Computed values

Within r2SCAN meta-GGA, Au1 Li2 O2 V1 [P-3m1, #164] is found to have an average QTAIM atomic volume of Li of 3.1 Å^3, an average QTAIM atomic volume of Au of 26.9 Å^3, an average QTAIM atomic volume of V of 7.8 Å^3 and an average QTAIM atomic volume of O of 12.6 Å^3.